Computed values

According to TASK on r2SCAN geometries, the P63mc phase of ZnO incorporating 2.6×10²¹ Nb atoms per cm³ in place of 6.25% of its Zn atoms (periodic dopants in charge state q = 0, undoped lattice parameters from r2SCAN, w/o SOC) (remark: not checked against measurements) has a mean energy of the third-lowest majority-spin Nb d level in the conduction band (above the valence band edge) of 5.03 eV, a bottom of the third-lowest majority-spin Nb d level in the conduction band (above the valence band edge) of 4.56 eV, a top of the third-lowest majority-spin Nb d level in the conduction band (above the valence band edge) of 6.10 eV, a filling of the third-lowest majority-spin Nb d level in the conduction band of 0.0 % and a share on Nb of the third-lowest majority-spin Nb d level in the conduction band of 56 %.